DFT results

compound; symmetry; system; theory; result
AuMoV2; P4/mmm, no. 123; -; HSE06; lowest zone-centre optic mode frequency (negative when imaginary) 119.2 cm^-1
I2SSr2; P-3m1, no. 164; -; vdW-DF2; lowest zone-centre optic mode frequency (negative when imaginary) 42.81 cm^-1
KCdTlCl6; P312; -; PBEsol; "lowest zone-centre optic mode frequency (negative when imaginary) 45.08 cm^-1; one-third of the trace of the high-frequency dielectric tensor 3.132; direction-averaged n(0) 1.770"
C2LiLuO6; R-3, no. 148; uniaxially strained by +2.4% along [0001], zero transverse strain; PBEsol; "lowest zone-centre optic mode frequency (negative when imaginary) 88.16 cm^-1; one-third of the trace of the high-frequency dielectric tensor 3.025; direction-averaged n(0) 1.739; signed birefringence (nε − nω) -0.235"